* adsorbed SiH3SiH2 on Ir(211) with preadsorbed Si at 3.7 atoms/nm², surface cell area 1.09 nm²: rev-vdW-DF2 (remark: this method missed its lab check on clean surfaces; a pose with a barely broken bond is lower; an adsorbed state may be short-lived) formation energy w.r.t. SiH4(g) + H2(g) -0.77 eV
* SiH2OC(CH3)(CHC(CH3)(O)) adsorbed on Rh(100): r2SCAN+rVV10//rev-vdW-DF2 (remark: the same calculation in rev-vdW-DF2 missed its lab check; some starts fell apart, so it may be short-lived) formation energy ΔEf with respect to gaseous CH4, H2O, SiH4 and H2 2.10 eV